Computed values

With a tunnelling model on r2SCAN (our DFT code, unrelaxed), we obtain for substitutional B on Si site 1 of plane 3, with 4 Si nearest neighbors, in sample 25 of an amorphous Ti0.50Si0.50 contact to Si a log10 of the contact resistivity in Ω cm² of -9.22.
With r2SCAN (VASP, relaxed, spin orbit: False), we obtain for In for Si in plane 2 (site 4, with 1 Mo and 2 Si as neighbours) at a contact of amorphous Mo0.33Si0.67 on Si, sample 1 a segregation energy from the bulk of -1.49 eV, a shift of the electron barrier of -0.0507 eV and a volume added by the dopant of 7.16 Å³.